{"compound": "a-ZnSnO3", "system": "reaction Zn-O + HF → Zn-F + H-O of one molecule with one Zn-O bond, at one 1.99 Å bond picked as typical, with the attacked Zn bonded to 4 O, and the leaving O to 4 Zn at angles of 90°, 109° and 113° to the bond, in the product", "method": "r²SCAN+rVV10", "remark": "a learned potential made the glass; other bonds change too; the molecule falls apart with no barrier", "distance from the attacked Zn to the leaving O [Å]": 3.27, "distance from the attacked Zn to the molecule's F [Å]": 2.01, "distance from the molecule's F to the transferred H [Å]": 3.27, "distance from the leaving O to the transferred H [Å]": 0.97}
{"compound": "a-Zn2SiO4", "system": "reaction Zn-O + HF → Zn-F + H-O of one molecule with one Zn-O bond, at one 1.95 Å bond picked as typical, with the attacked Zn bonded to 4 O, and the leaving O to 1 Si and 2 Zn at angles of 109° and 135° to the bond, in the product", "method": "r²SCAN+rVV10", "remark": "a learned potential made the glass; other bonds change too; the attacked bond doesn't fully break", "distance from the attacked Zn to the leaving O [Å]": 2.40, "distance from the attacked Zn to the molecule's F [Å]": 1.99, "distance from the molecule's F to the transferred H [Å]": 2.29, "distance from the leaving O to the transferred H [Å]": 1.02}